DFT results

## rutile TiO2 (P42/mnm), Tc on Ti's site, charge -1, spin 1, about D2h symmetry, nucleus: Ti with 6 O at 1.93 to 1.99 Å, 3.58 Å from the atom with the most spin, mean of 4 alike
r2SCAN on HSE06 geometries results
remark: not checked against measurements
quadrupole coupling eQVzz/h of ⁴⁷Ti: -19.7 MHz

## bare hexagonal La2O3(0001), C atom (bonded to 3 H and C; one of 2 alike) of intact adsorbed iPrOH, coverage 0.83 per nm²
r2SCAN ΔSCF on r2SCAN+rVV10 geometries results
remark: not checked against measurements; a little less sure, as it converged slowly
core-level C 1s binding-energy shift (relative to C bonded to 3 H and C in gaseous iPrOH, a mean over 2 such atoms): -1.07 eV
final-state (screening) part of the C 1s shift (relative to C bonded to 3 H and C in gaseous iPrOH, a mean over 2 such atoms): -1.02 eV

## glassy La2Hf2O7, reaction Hf-O + NH3 → Hf-NH2 + H-O of one molecule with one Hf-O bond, at one typical bond
r2SCAN on r2SCAN+rVV10 geometries results
remark: barely checked against measurements; a learned potential made the glass; probably about 0.2 eV too low, to judge by coupled cluster on molecules; the search is unsure in glasses with a metal; the attacked bond doesn't fully break
transition-state energy (relative to the free gas and the empty glass): 2.53 eV

## pristine (-111) facet of m-HfO2, Cl atom (bonded to Ta; Cl-Ta 2.32 Å) of intact adsorbed TaCl5, coverage 0.76 per nm²
r2SCAN ΔSCF on r2SCAN+rVV10 geometries results
remark: its lab check passed, but had no case like this
core-level Cl 2p3/2 binding energy (from the vacuum level of the adsorbate-free surface, calibrated to one measured line): 203.79 eV

## W_Al at the Σ5 (210)[001] STGB of CsCl-type RuAl, one solute atom per 1.19 nm²
RPBE results
remark: not checked against measurements
segregation energy from a substitutional site in bulk RuAl (negative if bound) (most stable site): 0.12 eV

## H interstitial near the interface between HfO2 and Ga-terminated GaAs(001), 2.5 Å into the GaAs from interface 2, the lower cation-terminated (001) face of GaAs against HfO2, bonded to 1 As at charge +1, bonded to 1 Ga at charge -1
hybrid DFT (HSE06) results
remark: one site in one model
net spin moment (charge state -1): 0.00 μB
length of the H atom's shortest bond, to Ga (charge state -1): 1.642 Å
intrinsic atomic orbital (IAO) charge of the H atom (charge state -1): -0.18 e

## ligand-exchange equilibrium [ReO3(OH)(H2O)] + C6H8O7 ⇌ [ReO2(C6H6O7)(OH)(H2O)] + H2O in water, ligand, in any protonation state: citrate
PBE0-D3(BJ)/SMD//B3LYP-D4 with no outer waters results
remark: not checked against measurements, and ωB97M-V/SMD's mean absolute error on binding constants is 9.3 log units
log10 of the equilibrium constant at 25 °C: -1.9

## zincblende SiGe (F-43m), Mn(i) defect, an ordered alloy, charge +1, spin 2, about C3v symmetry, nucleus: Mn with 4 Si at 2.40 to 2.52 Å and 6 Ge at 2.81 to 2.83 Å, part of the defect and with the most spin
PBEsol on HSE06 geometries results
remark: not checked against measurements
quadrupole coupling eQVzz/h of ⁵⁵Mn: -35.4 MHz

## (101) surface of α-cristobalite SiO2 with a single-silanol density of 4.9 nm⁻², C atom (in C12H29O4Zr; bonded to 3 H and C; one of 8 alike) of reacted Zr(OiPr)4 (turned into C12H29O4Zr (with H from the slab, on O)), coverage 0.61 per nm²
HSE06 ΔSCF on r2SCAN+rVV10 geometries results
remark: its lab check passed, but had no case like this; other products may be lower
core-level C 1s binding energy (from the vacuum level of the adsorbate-free surface, calibrated to one measured line): 289.81 eV

## scission of surface-bound SiCl2CH3 into surface-bound CH3 and SiCl2 on W(110)
RPBE//rev-vdW-DF2 results
remark: not checked against measurements
reaction energy (each species adsorbed separately): 0.19 eV

## zinc-blende GaP (F-43m), Mg on Ga's site next to Zn on Ga's site, charge -1, spin 1/2, about Cs symmetry, nucleus: P with 3 Ga at 2.34 to 2.36 Å and 1 Zn at 2.40 Å, 3.68 Å from the atom with the most spin
hybrid DFT (HSE06) results
remark: probably depends on the cell's size
net spin on the atom (in its Voronoi cell): 0.139 electrons
net s spin on the atom (in its PAW sphere): 0.006 electrons
net p spin on the atom (in its PAW sphere): 0.085 electrons

## interstitial boron in the Σ5 (310)[001] symmetrical tilt grain boundary of face-centred cubic Cu, one B atom per 0.20 nm² of boundary, pulled along its normal at 0 K with the lateral lattice held, 40-site bicrystal 3.6 Å across at its narrowest with boundaries 12 Å apart, strain counted from the clean bicrystal's length, tension positive
DFT (r2SCAN) results
remark: not fully relaxed
normal stress (at 19.5% strain): 12.9 GPa
normal stress (at 21% strain): 13.1 GPa
normal stress (at 24% strain): 12.2 GPa
normal stress (at 27% strain): 11.9 GPa

## zinc-blende ZnS (F-43m), interstitial Cr
hybrid DFT (HSE06) results
distance from the Cr atom to its nearest neighbour, S (charge +2): 2.53 Å
distance from the Cr atom to its nearest neighbour, S (charge +1): 2.40 Å

## cubic Y2O3, Zr(Y) defect, charge 0, spin 1/2, on the Y site with 6 O at a mean 2.28 Å, about C3 symmetry, nucleus: O with 4 Y at 2.25 to 2.32 Å, 5.75 Å from the atom with the most spin, mean of 3 alike
r2SCAN on HSE06 geometries results
remark: in a test radical the isotropic part was over 25% off the all-electron value
isotropic ¹⁷O hyperfine coupling a: -2.66 MHz
axial ¹⁷O hyperfine coupling b (A∥ = a + 2b): -0.29 MHz

## Pd2Si (P-62m), Fe2P-type structure, in tension along [10-10], other stresses relaxed
DFT (r2SCAN) results
remark: past the first instability in r2SCAN
strain energy (at 20% tensile strain): 120.4 meV/atom
strain energy (at 22.5% tensile strain): 143.1 meV/atom
strain energy (at 25% tensile strain): 165.7 meV/atom
strain energy (at 27.5% tensile strain): 188.0 meV/atom
strain energy (at 30% tensile strain): 210.1 meV/atom
strain energy (at 32.5% tensile strain): 232.2 meV/atom

## O vacancy near the a-Al2O3/ZnO(11-20) interface, 5.3 Å into the amorphous Al2O3 from interface 1, total charge 0, reaction: the O vacancy + H2 → 2 H on its cations
HSE06 + transition-state theory with a kT/h prefactor results
remark: one path at one site in one model; not checked against measurements
log10 of the zero-point-corrected forward rate per second (at 125 °C): 4.2
log10 of the zero-point-corrected forward rate per second (at 400 °C): 8.0
log10 of the zero-point-corrected reverse rate per second (at 125 °C): -9.0
log10 of the zero-point-corrected reverse rate per second (at 400 °C): 0.2

## AlN(10-10) passivated with a single OH on every outermost Al and a single H on every outermost N, etch step *Al + *NH + HCl(g) + H2O(g) → *Al-Cl + *NH-H + H2O(g) (HCl splitting its H-Cl bond over Al and NH, with H2O as the proton's relay), 0.93 nm² cell
r2SCAN+rVV10 results
remark: not checked against measurements; a higher saddle may lie on the way; a lower path may exist; the saddle covers only a later part of the step; the surface is metastable, as it has a lower form
activation barrier (from the adsorbed state): 2.29 eV
transition-state energy (relative to the separated reactants): 1.20 eV

## second transition state in the aqueous cleavage of the Si-Si bond of SiF3-SiH2CH3 (a cluster model of carbon-doped silicon) by OH⁻, 3 further explicit waters, etchant at 1 mol/L, associative path; at this point: Si-Si breaks
ωB97M-V/SMD//B3LYP-D4 results
Si-Si Wiberg bond order (bond to the leaving group): 0.13
intrinsic atomic orbital charge on the central Si: 2.06 e
intrinsic atomic orbital charge on the leaving Si: -0.02 e

## α-GaN, F(i)-V(Ga) associate, net spin 2 μB at charge 0 and 1 μB at charge -1
hybrid DFT (HSE06) results
remark: the same atoms are lower as another defect; the spin is unsure; such values missed their lab check
emission width at 0 K (hole capture at charge -1): 0.32 eV

## H3O⁺-assisted cleavage of the Si–N bond of Si(NH2)3-NHSiF3 (a Si3N4 model cluster) by HF in water, 3 further explicit waters, etchant at 1 mol/L, its parts already together, associative path
ωB97M-V/SMD//B3LYP-D4 results
remark: this method missed its lab check
Gibbs energy of the reactant complex relative to the separated reactants (25 °C): -30.7 kJ/mol
Gibbs energy of the first intermediate relative to the separated reactants (adduct, 25 °C): -63.0 kJ/mol
Gibbs energy of the second intermediate relative to the separated reactants (adduct, 25 °C): -110.2 kJ/mol
Gibbs energy of the third transition state relative to the separated reactants (Si-O forms, 25 °C): -86.2 kJ/mol
Gibbs energy of the third intermediate relative to the separated reactants (adduct, 25 °C): -98.2 kJ/mol
Gibbs energy of the fourth transition state relative to the separated reactants (4 H transfers, 25 °C): -87.4 kJ/mol

## tetragonal InAlP2 (#115), bismuth replacing aluminum
DFT (r2SCAN) results
unpaired electrons (charge +2): 0.0
unpaired electrons (charge +1): 1
unpaired electrons (charge 0): 0.0
local moment on the Bi atom (charge +1, in its PAW sphere): -0.01 μB

## reaction Al(iPr-amd)I2* → Al(iPr-amd)I* + I* on Al/Cu-terminated η2-CuAl(001) (axes b < c < a), iPr-amd: N,N'-diisopropylacetamidinate
rev-vdW-DF2 results
remark: this method puts whole depositions too far uphill
reaction energy (each species adsorbed separately): -0.48 eV

## erbium-doped Hf0.5Zr0.5O2, antipolar orthorhombic phase (Pbca), 6.25% of cation sites doped, 1.56% of oxygen sites vacant as compensation, clamped to the polar phase's (111) plane at 0% biaxial strain, in its own lowest orientation, one quasi-random Hf15Zr15Er2O63 cell
DFT (r2SCAN) results
remark: not checked against measurements
energy relative to the polar Pca21 film: -9.7 meV per formula unit

## HfZrO4 (Pc), Y(Hf)-Ti(Hf) associate, polar orthorhombic phase, Hf and Zr in alternate (001) planes, charge 0, spin 1/2, about C1 symmetry, nucleus: Zr with 7 O at 2.03 to 2.25 Å, 3.18 Å from the atom with the most spin
PBEsol on HSE06 geometries results
remark: a lower, rearranged state exists
net spin on the atom (in its Voronoi cell): -0.004 electrons